Computed values

crystal; space group; method; result
Ba1 Mg2 Pt1; Cmcm; r²SCAN; volume 27 Å³/atom
Au10 Ba1 In2; Fmmm; r²SCAN; "Ba 5d projected DOS at the Fermi level (states/eV per Ba atom) 0.24; Au 5d projected DOS at the Fermi level (states/eV per Au atom) 0.059; In 5s projected DOS at the Fermi level (states/eV per In atom) 0.15; In 5p projected DOS at the Fermi level (states/eV per In atom) 0.25"
Ba2 O12 Si3 Zr2; P213; r²SCAN; theoretical density 4.42 g/cm^3
C13H11NO3S; P-1; r2SCAN+rVV10 shifted to the HSE06 gap; "index of refraction at 31° to the b-axis for a wavelength of 589 nm 1.73; n(589 nm) at 27° from c 1.94; RI at 589 nm (vibration direction 44° from a) 2.27"